First-principles data

the reaction Ru(chd)(CO)3* → Ru(cyclo[CH2CHCHCHCHCH])(CO)3* + H* on Ru(0001) (chd: 1,3-cyclohexadiene) was studied in rev-vdW-DF2 (remark: this method missed its lab check), where its activation barrier from the adsorbed reactant equals 0.54 eV and its energy of the transition state relative to the gas-phase reactant equals -3.19 eV.
Within rev-vdW-DF2, the reaction SiH3OH* → SiH2OH* + H* on Mo(110) (remark: this method missed its lab check; it probably has a faster way to split) is found to have an activation barrier from the adsorbed reactant of 0.13 eV and an energy of the transition state relative to the gas-phase reactant of -2.45 eV.
decomposition of adsorbed Ir(CH2CHCH2)(CO) to adsorbed Ir(CH2CHCH2) and adsorbed CO on the Ir(111) surface was studied in r²SCAN+rVV10//rev-vdW-DF2 (remark: the same calculation in rev-vdW-DF2 missed its lab check), where its activation barrier from the adsorbed reactant equals 0.19 eV.
Within optB88-vdW//rev-vdW-DF2, CH2CHCH2O* dissociation to CH2CHCH2* + O* at the (111) surface of rhodium (remark: the same calculation in rev-vdW-DF2 missed its lab check) is found to have an activation barrier from the adsorbed reactant of 0.67 eV.